First-principles data

Nb2Ca2O7 [P-1] by r2SCAN → single-crystal elastic constant C11 151 GPa, single-crystal elastic constant C12 68.3 GPa, single-crystal elastic constant C13 62.7 GPa, single-crystal elastic constant C22 121 GPa, single-crystal elastic constant C23 44.8 GPa, single-crystal elastic constant C33 162 GPa
MoV2Te6 [C2/m] by r2SCAN+rVV10 → single-crystal elastic constant C46 13.9 GPa